First-principles data

formula	case	method	remark	Zn 2p3/2 binding energy shift relative to the substrate peak [eV]
a-InGaZnO$_4$ functionalized with OH at 6.9 groups/nm²	surface Zn atom (bonded to H and 3 O; 3.4 Å below the adsorbate-free surface's top heavy atom) beside intact adsorbed SiHCl3, adsorbate coverage of 0.86 per nm²	PBEsol ΔSCF on r2SCAN+rVV10 geometries	its lab check passed, but had no case like this; one small patch, and a learned potential made the glass; the surface is metastable, as it has a lower form; at best metastable, as a reacted form is lower; a bond of the surface opens	0.23